r2SCAN meta-GGA gives hexagonal disodium carbonate (space group P6₃/mmc) an electrons per atom (filled shells, C 2p) of 1.4, a band centre from the valence band top (filled shells, C 2p) of -6.17 eV, an electrons per atom (filled shells, O 2p) of 4.9 and a band centre from the valence band top (filled shells, O 2p) of -3.25 eV.
r2SCAN+U predicts that PbUF6 (space group Cmme) has an electrons per atom (filled shells, U 5f) of 2.6, a band centre from the valence band top (filled shells, U 5f) of -1.14 eV, an electrons per atom (filled shells, F 2p) of 5.5 and a band centre from the valence band top (filled shells, F 2p) of -4.78 eV.
r2SCAN meta-GGA gives orthorhombic SrY₃S₄ (space group Cmmm) an electrons per atom (filled shells, Y 4d) of 2.2, an electrons per atom (filled shells, S 3p) of 4.8 and a band centre from the Fermi level (filled shells, S 3p) of -5.29 eV.
r2SCAN meta-GGA gives monoclinic CaZrGe₂O₇ (space group C2) an electrons per atom (filled shells, Zr 4d) of 1.7, a band centre from the valence band top (filled shells, Zr 4d) of -2.85 eV, an electrons per atom (filled shells, Ge 4s) of 0.5, a band centre from the valence band top (filled shells, Ge 4s) of -6.76 eV, an electrons per atom (filled shells, Ge 4p) of 1.0 and a band centre from the valence band top (filled shells, Ge 4p) of -3.67 eV.
r2SCAN+U gives tetragonal Mg₂MnF₆ (space group P4₂/mnm) an electrons per atom (filled shells, Mn 3d) of 5.1, a band centre from the valence band top (filled shells, Mn 3d) of -1.73 eV, an electrons per atom (filled shells, F 2p) of 5.8 and a band centre from the valence band top (filled shells, F 2p) of -4.48 eV.
r2SCAN meta-GGA gives Sc2AsSe (space group P63/mmc) an electrons per atom (filled shells, Sc 3d) of 1.9, a band centre from the Fermi level (filled shells, Sc 3d) of -3.05 eV, an electrons per atom (filled shells, As 4s) of 1.6, a band centre from the Fermi level (filled shells, As 4s) of -11.58 eV, an electrons per atom (filled shells, As 4p) of 4.1 and a band centre from the Fermi level (filled shells, As 4p) of -3.43 eV.
r2SCAN+rVV10 gives triclinic C₇H₇Cl₂CuNO (space group P1̄) an electrons per atom (filled shells, N 2p) of 3.6, a band centre from the valence band top (filled shells, N 2p) of -5.18 eV, an electrons per atom (filled shells, H 1s) of 0.7, a band centre from the valence band top (filled shells, H 1s) of -5.75 eV, an electrons per atom (filled shells, Cu 3d) of 9.3 and a band centre from the valence band top (filled shells, Cu 3d) of -2.08 eV.
r2SCAN meta-GGA gives ZrCo4Ga (space group F-43m) an electrons per atom (filled shells, Zr 4d) of 3.3, a band centre from the Fermi level (filled shells, Zr 4d) of -2.84 eV, an electrons per atom (filled shells, Co 3d) of 7.7, a band centre from the Fermi level (filled shells, Co 3d) of -2.80 eV, an electrons per atom (filled shells, Ga 4s) of 1.2 and a band centre from the Fermi level (filled shells, Ga 4s) of -7.42 eV.
r2SCAN+rVV10 gives BaCaMgAsP (space group Cmc21) an electrons per atom (filled shells, Ba 5p) of 6.0, a band centre from the valence band top (filled shells, Ba 5p) of -13.25 eV, an electrons per atom (filled shells, As 4s) of 1.8, a band centre from the valence band top (filled shells, As 4s) of -9.70 eV, an electrons per atom (filled shells, As 4p) of 5.0 and a band centre from the valence band top (filled shells, As 4p) of -1.57 eV.
r2SCAN meta-GGA predicts that trigonal Rb₃Li₂GaF₉ (space group P3̄m1) has an electrons per atom (filled shells, F 2p) of 5.7 and a band centre from the Fermi level (filled shells, F 2p) of -1.30 eV.
r2SCAN meta-GGA predicts that monoclinic Zr₃Ni₂Pd₂Sb₄ (space group Pm) has an electrons per atom (filled shells, Zr 4d) of 3.1, a band centre from the Fermi level (filled shells, Zr 4d) of -2.60 eV, an electrons per atom (filled shells, Ni 3d) of 8.9, a band centre from the Fermi level (filled shells, Ni 3d) of -2.22 eV, an electrons per atom (filled shells, Pd 4d) of 9.3 and a band centre from the Fermi level (filled shells, Pd 4d) of -3.57 eV.
r2SCAN+U predicts that Ba2UMoO6 (space group Fm-3m) has an electrons per atom (filled shells, Ba 5p) of 5.9, a band centre from the valence band top (filled shells, Ba 5p) of -12.82 eV, an electrons per atom (filled shells, U 6d) of 1.7, a band centre from the valence band top (filled shells, U 6d) of -4.62 eV, an electrons per atom (filled shells, U 5f) of 2.6 and a band centre from the valence band top (filled shells, U 5f) of -2.27 eV.
r2SCAN meta-GGA gives orthorhombic SrNi₆P₂ (space group Cmmm) an electrons per atom (filled shells, Ni 3d) of 8.9, a band centre from the Fermi level (filled shells, Ni 3d) of -2.06 eV, an electrons per atom (filled shells, P 3p) of 4.1 and a band centre from the Fermi level (filled shells, P 3p) of -4.39 eV.
r2SCAN+rVV10 gives C17H15ClO2S (space group P-1) an electrons per atom (filled shells, S 3p) of 2.7, a band centre from the valence band top (filled shells, S 3p) of -5.02 eV, an electrons per atom (filled shells, Cl 3p) of 5.0 and a band centre from the valence band top (filled shells, Cl 3p) of -3.32 eV.
r2SCAN meta-GGA predicts that CeZnPN (space group R-3m) has an electrons per atom (filled shells, P 3p) of 4.4, a band centre from the valence band top (filled shells, P 3p) of -2.59 eV, an electrons per atom (filled shells, N 2p) of 3.7 and a band centre from the valence band top (filled shells, N 2p) of -2.27 eV.
r2SCAN meta-GGA gives orthorhombic La₂FeCo₃ (space group Cmcm) an electrons per atom (filled shells, Fe 3d) of 6.6 and a band centre from the Fermi level (filled shells, Fe 3d) of -2.76 eV.
r2SCAN meta-GGA predicts that grossite monocalcium dialuminate has an electrons per atom (filled shells, Al 3p) of 0.7, a band centre from the valence band top (filled shells, Al 3p) of -3.49 eV, an electrons per atom (filled shells, O 2p) of 5.3 and a band centre from the valence band top (filled shells, O 2p) of -2.48 eV.
r2SCAN meta-GGA gives FeNi3 (space group R-3m) an electrons per atom (filled shells, Fe 3d) of 6.7, a band centre from the Fermi level (filled shells, Fe 3d) of -2.97 eV, an electrons per atom (filled shells, Ni 3d) of 8.8 and a band centre from the Fermi level (filled shells, Ni 3d) of -2.33 eV.
r2SCAN+rVV10 predicts that rhombohedral Na₂TlLaI₆ (space group R3) has an electrons per atom (filled shells, I 5p) of 5.4 and a band centre from the valence band top (filled shells, I 5p) of -1.37 eV.
r2SCAN meta-GGA predicts that PdAu4Sn (space group C2/m) has an electrons per atom (filled shells, Pd 4d) of 9.4, a band centre from the Fermi level (filled shells, Pd 4d) of -2.60 eV, an electrons per atom (filled shells, Au 5d) of 9.7, a band centre from the Fermi level (filled shells, Au 5d) of -4.62 eV, an electrons per atom (filled shells, Sn 5s) of 1.6 and a band centre from the Fermi level (filled shells, Sn 5s) of -7.59 eV.
r2SCAN+rVV10 gives BaCu2AlSe4 (space group I222) an electrons per atom (filled shells, Ba 5p) of 6.0, a band centre from the Fermi level (filled shells, Ba 5p) of -12.10 eV, an electrons per atom (filled shells, Cu 3d) of 9.7, a band centre from the Fermi level (filled shells, Cu 3d) of -1.93 eV, an electrons per atom (filled shells, Al 3p) of 1.7 and an electrons per atom (filled shells, Se 4p) of 4.9.
r2SCAN meta-GGA predicts that La2Ag3Al4Sn (space group P-4m2) has an electrons per atom (filled shells, La 5d) of 2.3, a band centre from the Fermi level (filled shells, La 5d) of -2.01 eV, an electrons per atom (filled shells, La 4f) of 0.1, a band centre from the Fermi level (filled shells, La 4f) of -1.62 eV, an electrons per atom (filled shells, Ag 4d) of 9.7 and a band centre from the Fermi level (filled shells, Ag 4d) of -5.61 eV.
r2SCAN+rVV10 gives tetragonal K₂AgCl₄ (space group P4/mmm) an electrons per atom (filled shells, K 3p) of 6.0, a band centre from the valence band top (filled shells, K 3p) of -12.20 eV, an electrons per atom (filled shells, Ag 4d) of 9.5, a band centre from the valence band top (filled shells, Ag 4d) of -3.75 eV, an electrons per atom (filled shells, Cl 3p) of 5.6 and a band centre from the valence band top (filled shells, Cl 3p) of -2.17 eV.
r2SCAN meta-GGA predicts that Hf2PTe (space group P63/mmc) has an electrons per atom (filled shells, Te 5p) of 4.4 and a band centre from the Fermi level (filled shells, Te 5p) of -4.58 eV.